Calculations on TaReSi (Ima2, orthorhombic) with r2SCAN meta-GGA yield a G-modulus of 123.5 GPa and a Young modulus of 322 GPa.
With r2SCAN meta-GGA, we obtain for BiCuF6 (P1, triclinic) a mass density of 6.43 g/cc, a signed distance to the hull of all other phases (positive above) of 48 meV atom⁻¹ and a cohesive energy of the solid of 3.52 eV/atom.